First-principles data

Compound & Space group & System & Functional & Remark & Result \\
\hline
Ni(311) & - & film thickness 11.5 Å & r2SCAN meta-GGA & - & N(E) within ~0.2 eV of EF 1.172 states/eV per atom; spin polarisation near the Fermi level -76.66 %; maximum atom-resolved spin moment 0.862 μ_B \\
MgZr2Rh(110) & P4mm & film thickness 4.6 Å & WC & doubtful & N(E) within ~0.2 eV of EF 0.897 states/eV per atom \\